Computed values

Within rev-vdW-DF2//r2SCAN+rVV10, the etch step *WO2 + *Cl → WO2Cl(g) (the W is an adatom, and takes Cl from the terrace) on W(110) with 3.5 Cl per nm² on its terrace (1.13 nm² cell) (remark: not checked against measurements) is found to have a reaction energy with the products still adsorbed of 0.48 eV.
Within ωB97M-V/SMD//B3LYP-D4, the aqueous cleavage of the Si-Ge bond of SiH(OH)2-GeH3 (a cluster model of SiGe) by water (3 further explicit waters, in pure water, associative path) (remark: this method missed its lab check) is found to have an electronic energy of the third intermediate relative to the separated reactants (with the bond broken and a new group on the center) of -0.2 kJ/mol, a ΔE_elec of hydrogen-transfer TS4 relative to infinitely separated reactants of 4.5 kJ/mol and a product complex (PC) electronic energy relative to infinitely separated reactants of -126.5 kJ/mol.